Computed values

Within vdW-DF3-opt2, a (110)-oriented RhNiZn2 surface (Fm-3m, #225) (slab thickness = 6.2 Å) is found to have a WF of 5.0 eV.
A neutral Al-on-Sb antisite defect (Al_Sb) (next to 1 Al and 3 Ga) in Ga5Al3As6Sb2 (Pm, #6) (32-atom cell, chemical potentials of the pure elements) was studied in r²SCAN+D3(BJ) (remark: doubtful: it includes the strain energy of another functional's geometry), where its formation energy E_f equals 2.0 eV.
Within r²SCAN+SOC, a neutral vacancy on the N sublattice (V_N) in TiMoCN (P3, #143) (36-atom cell, chemical potentials of the pure elements) (remark: doubtful: it includes the strain energy of another functional's geometry) is found to have a formation energy E_f of 2.1 eV.
GaAl2N3 (I-4m2, #119) was studied in r²SCAN, where its a equals 3.123 Å and its c-axis length equals 13.21 Å.
Within PET-OMAD-S (machine-learned potential), Zr3In2Al (P4/mmm, #123) is found to have an elastic constant C44 of 82.43 GPa, a VRH Poisson's ratio of 0.281, a vL (polycrystal) of 4.864 km s⁻¹, a vt (polycrystal) of 2.682 km s⁻¹ and an elastic-constant Debye temperature TD of 325.9 K.
Ni2Cu2AlIn2 (Amm2, #38) was studied in r²SCAN+rVV10 (remark: doubtful: it includes the strain energy of another functional's geometry), where its formation energy per atom equals -0.1 eV/atom.
Within r²SCAN+SOC, a (110)-oriented V2Ru2Ga surface (Cmcm, #63) (slab thickness = 11.9 Å) is found to have a WF of 3.8 eV.
Within HSE12, a Si substitutional on Al (Si_Al) in InGaAlSb3 (Amm2, #38) (1 of 4 replaced) is found to have a near-Fermi-level density of states (DOS, window half-width ≈ 0.4 eV) of 0.258 states/eV per atom.
Within r²SCAN, a Cd substitutional on Ca (Cd_Ca) in Ca6YSe8 (I4/mmm, #139) (1 of 12 replaced) is found to have a near-Fermi-level density of states (DOS, window half-width ≈ 0.4 eV) of 0.423 states/eV per atom.
Within HSE06, a (100)-oriented YCuBC surface (P4/nmm, #129) (slab thickness = 8.9 Å) is found to have a near-Fermi-level density of states (DOS, window half-width ≈ 0.2 eV) of 0.261 states/eV per atom.
Within LDA, NbWV2S5Te3 (Pm, #6) (remark: doubtful) is found to have a volume per atom of 20 Å^3/atom.
Within HSE06+D3(BJ), an In substitutional on Sn (In_Sn) (site 2 of 4) in TaSn4S6Se4 (P3m1, #156) (1 of 12 replaced) is found to have a near-Fermi-level density of states (DOS, window half-width ≈ 0.4 eV) of 0.312 states/eV per atom.